DFT results

According to optB88-vdW, cubic TaNb₃Ru₁₂ in #229 (remark: doubtful: it includes the strain energy of another functional's geometry) has an energy of mixing ΔE_mix (reference states: NbRu₃ and TaRu₃, both in space group Pm3̄m) of -0.710 meV atom⁻¹.